Calculated properties

When the reaction O-SiMe2(NMe2)* + H → O-SiMe2* + HNMe2 (ligand's removal by a hydrogen atom; following O-H* + SiMe2(NMe2)2 → O-SiMe2(NMe2)* + HNMe2; the grafted Si is bonded to one O of the surface) on α-cristobalite SiO2(101) with 4.9 single silanols per nm² (1.63 nm² cell) is calculated with r2SCAN+rVV10 (remark: not checked against measurements), the adsorption energy before reaction (negative if bound) is -0.10 eV and the reaction energy (from the separated reactants to the separated products) is 0.36 eV.

We ran LAK on r2SCAN geometries on an O atom (bonded to 2 Ga and 1 Zn; 3.08 Å from the defect) at interstitial H (charge +1; as a hydroxyl; nearest metals Zn at 2.4 Å, In at 2.4 Å, Zn at 2.5 Å, Zn at 2.7 Å and Zn at 2.7 Å) in amorphous phase of In-Ga-Zn-O with 1:3:2 cation stoichiometry (remark: such values missed their lab check; a learned potential made the glass) and found that its quadrupole coupling C_Q of ¹⁷O is 4.43 MHz.

When the reaction Rh(acac)(CO)2* → Rh(CO)2* + acac* on Rh(111) precovered with 5.1 O per nm² (1.57 nm² cell, acac: acetylacetonate) is calculated with r2SCAN+rVV10//rev-vdW-DF2 (remark: the same calculation in rev-vdW-DF2 missed its lab check on clean surfaces' barriers; the barrier may be too high, as the path starts above the reactants' lowest state; the slab's lower magnetic state isn't used), the activation barrier from the adsorbed reactant is 1.45 eV, the energy of the transition state relative to the gas-phase reactant is -1.76 eV and the energy of the transition state less that on the clean surface, both relative to the gas is 1.24 eV.

We ran HSE06 ΔSCF on r2SCAN+rVV10 geometries on a surface In atom (bonded to 4 O; 4.2 Å below the adsorbate-free surface's top heavy atom) beside reacted F2 (split into F (on Ga and Zn) and F (on Zn)) on bare amorphous InGaZnO<sub>4</sub> substrate (surface concentration Γ = 0.86 nm⁻²) (remark: its lab check passed, but had no case like this; one small patch, and a learned potential made the glass; other products may be lower) and found that its core-level In 3d5/2 binding-energy shift (relative to the substrate's own line) is 0.29 eV.

When an SnS-type monolayer of SnS (in a form with the polar displacement along the diagonal, on its own relaxed lattice) is calculated with r2SCAN+rVV10 (remark: not checked against measurements), the energy relative to the polar form is 26.57 meV per 4-atom cell.

We ran DFT (r2SCAN) on interstitial N next to interstitial N in monoclinic HfO2 (P21/c) (charge -1, Ci symmetry, atom: the other of the defect's two N, with 1 N and 3 Hf as neighbours) and found that its on-site force constant (stiffest axis, with all other atoms held) is 110.0 eV/Å², its on-site force constant (middle axis, with all other atoms held) is 16.4 eV/Å² and its on-site force constant (softest axis, with all other atoms held) is 7.80 eV/Å².

We ran PBEsol on r2SCAN+rVV10 geometries on (La, Al) co-substituted perovskite SrTiO<sub>3</sub> (1 La on Sr sites and 1 Al on Ti sites per 4 formula units) (most stable configuration found, (001)-oriented film, -2% epitaxial strain, P2 symmetry, pseudocubic a ≤ b) (remark: not checked against measurements; for one orientation of the dopants) and found that its mean Born effective charge of Sr along a is 2.57 e, its mean Born effective charge of Sr along b is 2.50 e, its mean Born effective charge of Sr along c is 2.67 e, its mean Born effective charge of La along a is 4.09 e, its mean Born effective charge of La along b is 4.39 e and its mean Born effective charge of La along c is 4.38 e.

We ran LDA + Landauer transport on the Mn-decorated Σ5 (210)[001] symmetric tilt grain boundary in bcc Mo (substituted for Mo, areal solute concentration 1.13 atoms/nm²) (remark: the same calculation in r2SCAN missed its lab check on pure metals' clean boundaries; what a magnetic solute adds depends strongly on the functional; the functionals differ on the solute's moment; may not be converged; its magnetic state is unsure) and found that its specific resistance added to the clean boundary's is -0.028 fΩ m², its specific resistance is 0.865 fΩ m², its mean electron reflection probability is 52.3 % and its Landauer conductance per area is 0.6046 ×10¹⁵ S/m².

When randomly placed interstitial O atoms in NiAl (Pm-3m) (2.8 per 100 lattice sites) is calculated with DFT (PBEsol) (remark: not fully relaxed), the shortest distance from O to the nearest O is 2.49 Å, the shortest distance from O to the nearest Al is 1.74 Å, the shortest distance from O to the nearest Ni is 1.90 Å, the shortest distance from Al to the nearest Al is 2.66 Å, the shortest distance from Al to the nearest Ni is 2.28 Å and the shortest distance from Ni to the nearest Ni is 2.38 Å.

We ran LAK on hexagonal PtZr<sub>6</sub>Sb<sub>2</sub> (#189) (geometry optimized at the r²SCAN level) and found that its mean Fermi velocity is 3.96 ×10⁵ m/s.

We ran LAK on r2SCAN geometries on an O atom (bonded to 2 Ga and 1 Zn; 2.78 Å from the defect) at interstitial H (charge -1; as H on metal; nearest metals Zn at 1.7 Å, Zn at 1.8 Å, Zn at 1.9 Å, Ga at 3.1 Å and Ga at 3.5 Å) in a-GaZnO (Ga:Zn = 2:1) (remark: such values missed their lab check; a learned potential made the glass; usually not the lowest form at this charge; includes a lasting rearrangement of the glass) and found that its quadrupole coupling C_Q of ¹⁷O is 5.43 MHz.

When a t-Hf<sub>0.5</sub>Zr<sub>0.5</sub>O<sub>2</sub> (101) slab in vacuum (P42/nmc, 6 cation layers) (indices based on a 3.6 × 3.6 × 5.2 Å unit cell, layered Hf/Zr ordering, bare surfaces) is calculated with r2SCAN+rVV10 (remark: not checked against measurements; the k-mesh can miss a band edge), the electron affinity (from the bulk band edge, mean of both faces) is 2.80 eV.

We ran scalar-relativistic LDA on an isolated neutral N–Pd atom pair (lowest-lying state found, measured from the free-atom dissociation limit) (remark: not checked against measurements) and found that its interaction energy (0.15 Å apart) is 10545.5 eV, its interaction energy (0.2 Å apart) is 6176.5 eV, its interaction energy (0.25 Å apart) is 3861.4 eV, its interaction energy (0.3 Å apart) is 2517.7 eV, its interaction energy (0.35 Å apart) is 1711.6 eV and its interaction energy (0.4 Å apart) is 1210.4 eV.

When cyclo[CH(SiH<sub>3</sub>)CHCHCHCH] on the Ni termination of δ-Ni<sub>2</sub>Si(100) (cell axes b < a < c) is calculated with detailed balance with unit sticking on rev-vdW-DF2 (remark: this method missed its lab check on binding energies), the log10 of the desorption rate constant in s⁻¹ (200 °C) is -13.2, the log10 of the desorption rate constant in s⁻¹ (300 °C) is -7.5 and the log10 of the desorption rate constant in s⁻¹ (400 °C) is -3.5.

When the Ru vacancy on Al-terminated CsCl-type RuAl(111) (ideal cut, lowest-energy termination) is calculated with DFT (r2SCAN) (remark: this method missed its lab check on pure metals' adatoms; this ideal face wouldn't be stable in equilibrium; uses lower magnetic states in which it wasn't relaxed), the migration barrier is 2.05 eV.

We ran rev-vdW-DF2//r2SCAN+rVV10 on the reaction SiH2Cl2(g) → SiHCl2* + H* (dissociative adsorption) at the two atoms of one dimer (bare Ge and bare Ge) on adsorbate-free Si(001)-(2×1) surface whose three outermost layers are germanium (2.36 nm² supercell) (remark: r2SCAN+rVV10 missed its lab check on barriers) and found that its activation barrier (from the adsorbed state) is 0.70 eV, its transition-state energy (relative to the separated reactants) is 0.33 eV, its reverse barrier is 1.64 eV and its overall barrier (largest rise from any state to a later one) is 0.70 eV.